Compound  Space group  Method  Result
monoclinic La6N5F  C2/m  DFT (r2SCAN)  unscreened Drude plasma energy 3.98 eV; lowest unscreened intraband plasma energy over electric-field directions 3.90 eV; lowest-energy plasmon 1.65 eV; extent of the optically clear region above the plasmon energy 0.50 eV; αs (opaque sample) 58 %; light transmittance τv of a 10 nm layer 83 %
orthorhombic YAu6In  Pmm2  DFT (r2SCAN)  mean atomic volume 19 A^3/atom